Simulation summary

With DFT-LDA, we obtain for the TaNbC2(110) surface (space group P4/mmm, tetragonal) (4.4 Å film) an E_vac − EF of 3.48 eV. Calculations on Al6GaBAs8 (space group P3m1) with MS2 yield a directional harmonic mean hole mass ⟨1/mh*⟩⁻¹ of 0.263 m0. With PBE+D3(BJ), we obtain for a 2D form of ZrSn3Se8 (space group P-3m1, trigonal) (2 layers) a calculated lowest direct bandgap of 0.330 eV. Calculations on a 2D form of Cu2WS2Se2 (space group Fmm2, orthorhombic) (1 layer) with MACE-MPA-0+D3(BJ) (machine-learned potential) yield a ΔHf of -0.22 eV atom⁻¹. Calculations on a sheet of BiSbS3 (space group Cm) (2 layers) with PET-MAD-S 1.6+D3(BJ) (machine-learned potential) yield an energy of cleavage of 0.34 J/m². Calculations on Sr8H8Br7Cl (space group C2/m, monoclinic) (close pair) with r2SCAN meta-GGA yield a d_min(Cl–Cl) of 3.765 Å. Calculations on Sn2S3Se (space group Imm2, orthorhombic) with GGA-PBEsol yield a ΔHf of -0.42 eV atom⁻¹. With r2SCAN meta-GGA, we obtain for Ti2Ta2NbVC6 (space group Amm2, orthorhombic) a mean V–neighbor distance (6 nearest neighbors) of 2.185 Å.